Calculated properties

Li2CuRhO4 (lithium copper rhodium oxide) (P2/m, No. 10), Au at the Cu position (Au_{Cu}), 1 in 4
functional: DFT-PBEsol
DOS near EF (about ±0.4 eV): 0.431 states/eV per atom
spin polarisation in the vicinity of the Fermi level: -11.74 %
net spin magnetisation per cell: 3.752 μB
largest on-site spin moment: 0.458 μB